Calculated properties

Calculations on an oxygen-site vacancy in 6H-perovskite Ba3MgSb2O9 (Wyck. 6h, x/a = 0.52, y/b = 0.04, z/c = 0.25) with r2SCAN with HSE06 band edges yield a (-/2-) double acceptor level above the valence band of 4.13 eV and a (-/2-) double acceptor level below the conduction band of 0.69 eV.